Computed values

| formula | case | method | remark | apparent activation energy relative to the separated reactants [eV] | activation barrier from the adsorbed state [eV] | adsorbed-product state energy with respect to the isolated reactants [eV] | overall energy change of reaction from isolated reactants to isolated products [eV] |
|---|---|---|---|---|---|---|---|
| OH-terminated amorphous SiO2 (4.1 OH nm⁻²) | reaction O-[C8H11O2Si]* + HfCl4 → O-HfCl3* + [C8H11O2Si]Cl at a full inhibitor layer of trimethoxy(phenyl)silane (bound by SiPh(OMe)3 + H* → SiC8H11O2* + CH4O; 2.1 per nm²), less one molecule per cell,, 1.45 nm² supercell | optB88-vdW//r²SCAN+rVV10 | not checked against measurements; one patch of a glass that a learned potential made; the reference layer relaxed to a lower form; the slab has a lower form | 0.85 | 2.31 | -0.07 | 1.33 |